Computed values

HSE06 on r2SCAN geometries gives an O atom (bonded to 3 Ga; 2.60 Å from the defect) at interstitial H (charge -1; as H on metal; nearest metals Ga at 1.7 Å, Zn at 1.8 Å, Ga at 2.9 Å, Zn at 2.9 Å and Ga at 3.2 Å) in InGaZnO4 with an amorphous structure (remark: such values missed their lab check; a learned potential made the glass; usually not the lowest form at this charge) a ¹⁷O quadrupolar coupling constant C_Q of 4.88 MHz.